Computed values

r2SCAN gives CsPdAlF6 (space group Pnma) (at 300 K) a cubic anharmonic force as a percentage of the harmonic force at classical thermal displacements of 19, a four-phonon percentage of the total scattering rate of heat-carrying phonons of 22 and a wave-like tunneling share of κ_L in percent of 32.
r2SCAN predicts that Mg2PN3 (space group Cmc21) (at 300 K) has a cubic anharmonic force as a percentage of the harmonic force at classical thermal displacements of 13, a four-phonon percentage of the total scattering rate of heat-carrying phonons of 5 and a wave-like tunneling share of κ_L in percent of 1.
r2SCAN gives HoO2Rb (space group R-3m) (at a temperature of 300 K) a cubic anharmonic force as a percentage of the harmonic force at classical thermal displacements of 18, a four-phonon percentage of the total scattering rate of heat-carrying phonons of 13 and a wave-like tunneling share of κ_L in percent of 2.
r2SCAN gives CeO4Si (space group I41/amd) (at a temperature of 300 K) a cubic anharmonic force as a percentage of the harmonic force at classical thermal displacements of 14, a four-phonon percentage of the total scattering rate of heat-carrying phonons of 5 and a wave-like tunneling share of κ_L in percent of 3.
r2SCAN gives GaO6Sm3 (space group Cmc21) (at a temperature of 600 K) a cubic anharmonic force as a percentage of the harmonic force at classical thermal displacements of 23, a four-phonon percentage of the total scattering rate of heat-carrying phonons of 10 and a wave-like tunneling share of κ_L in percent of 19.
r2SCAN+U predicts that B6Ba7FeO18 (space group R-3) (at a temperature of 300 K) has a cubic anharmonic force as a percentage of the harmonic force at classical thermal displacements of 16, a four-phonon percentage of the total scattering rate of heat-carrying phonons of 11 and a wave-like tunneling share of κ_L in percent of 27.
r2SCAN+U gives SrNi2F6 (space group P-31m) (at 300 K) a cubic anharmonic force as a percentage of the harmonic force at classical thermal displacements of 22, a four-phonon percentage of the total scattering rate of heat-carrying phonons of 9 and a wave-like tunneling share of κ_L in percent of 7.
r2SCAN gives GeLiNdO4 (space group Pbcn) (at a temperature of 300 K) a cubic anharmonic force as a percentage of the harmonic force at classical thermal displacements of 16, a four-phonon percentage of the total scattering rate of heat-carrying phonons of 3 and a wave-like tunneling share of κ_L in percent of 10.
r2SCAN+U gives MgMo2O5 (space group Cmcm) (at 300 K) a cubic anharmonic force as a percentage of the harmonic force at classical thermal displacements of 15, a four-phonon percentage of the total scattering rate of heat-carrying phonons of 15 and a wave-like tunneling share of κ_L in percent of 7.
r2SCAN gives AlLaO6Te (space group P-31c) (at a temperature of 300 K) a cubic anharmonic force as a percentage of the harmonic force at classical thermal displacements of 12, a four-phonon percentage of the total scattering rate of heat-carrying phonons of 4 and a wave-like tunneling share of κ_L in percent of 5.
r2SCAN gives ordered Mg0.25Zn0.75O (space group Pmn21) (at a temperature of 300 K) a cubic anharmonic force as a percentage of the harmonic force at classical thermal displacements of 21, a four-phonon percentage of the total scattering rate of heat-carrying phonons of 8 and a wave-like tunneling share of κ_L in percent of 1.
r2SCAN+U gives O5Ti3 (space group C2/m) (at a temperature of 300 K) a cubic anharmonic force as a percentage of the harmonic force at classical thermal displacements of 16, a four-phonon percentage of the total scattering rate of heat-carrying phonons of 7 and a wave-like tunneling share of κ_L in percent of 6.
r2SCAN gives ordered Zr0.5Ti0.5O2 (space group P2/c) (at a temperature of 600 K) a cubic anharmonic force as a percentage of the harmonic force at classical thermal displacements of 18, a four-phonon percentage of the total scattering rate of heat-carrying phonons of 11 and a wave-like tunneling share of κ_L in percent of 25.
r2SCAN predicts that GeMn2Se4 olivine (at a temperature of 600 K) has a cubic anharmonic force as a percentage of the harmonic force at classical thermal displacements of 28, a four-phonon percentage of the total scattering rate of heat-carrying phonons of 14 and a wave-like tunneling share of κ_L in percent of 33.
r2SCAN+rVV10 predicts that FIrS (space group R3m) (at a temperature of 300 K) has a cubic anharmonic force as a percentage of the harmonic force at classical thermal displacements of 14, a four-phonon percentage of the total scattering rate of heat-carrying phonons of 6 and a wave-like tunneling share of κ_L in percent of 0.00.
r2SCAN+U predicts that MnScIrO6 (space group P-31c) (at 300 K) has a cubic anharmonic force as a percentage of the harmonic force at classical thermal displacements of 15, a four-phonon percentage of the total scattering rate of heat-carrying phonons of 3 and a wave-like tunneling share of κ_L in percent of 7.
r2SCAN predicts that SmNbO4 (space group C2/c) (at 600 K) has a cubic anharmonic force as a percentage of the harmonic force at classical thermal displacements of 20, a four-phonon percentage of the total scattering rate of heat-carrying phonons of 19 and a wave-like tunneling share of κ_L in percent of 26.
r2SCAN+rVV10 predicts that BiCaSe4Y (space group P2/m) (at a temperature of 600 K) has a cubic anharmonic force as a percentage of the harmonic force at classical thermal displacements of 27, a four-phonon percentage of the total scattering rate of heat-carrying phonons of 14 and a wave-like tunneling share of κ_L in percent of 12.
r2SCAN gives L12-ordered CoPt3 (at a temperature of 600 K) a cubic anharmonic force as a percentage of the harmonic force at classical thermal displacements of 23, a four-phonon percentage of the total scattering rate of heat-carrying phonons of 12 and a wave-like tunneling share of κ_L in percent of 5.
r2SCAN+rVV10 gives Te3Y2 (space group Fddd) (at a temperature of 300 K) a cubic anharmonic force as a percentage of the harmonic force at classical thermal displacements of 19, a four-phonon percentage of the total scattering rate of heat-carrying phonons of 5 and a wave-like tunneling share of κ_L in percent of 6.
r2SCAN gives Au2F8Pd (space group P21/c) (at a temperature of 600 K) a cubic anharmonic force as a percentage of the harmonic force at classical thermal displacements of 25, a four-phonon percentage of the total scattering rate of heat-carrying phonons of 23 and a wave-like tunneling share of κ_L in percent of 32.
r2SCAN gives AsBiCu2O6 (space group Pnma) (at a temperature of 300 K) a cubic anharmonic force as a percentage of the harmonic force at classical thermal displacements of 17, a four-phonon percentage of the total scattering rate of heat-carrying phonons of 16 and a wave-like tunneling share of κ_L in percent of 14.
r2SCAN gives MgO20Ru4Sr10 (space group I4/m) (at a temperature of 300 K) a cubic anharmonic force as a percentage of the harmonic force at classical thermal displacements of 16 and a four-phonon percentage of the total scattering rate of heat-carrying phonons of 7.
r2SCAN gives xenotime-type AsLuO4 (at a temperature of 600 K) a cubic anharmonic force as a percentage of the harmonic force at classical thermal displacements of 20, a four-phonon percentage of the total scattering rate of heat-carrying phonons of 9 and a wave-like tunneling share of κ_L in percent of 8.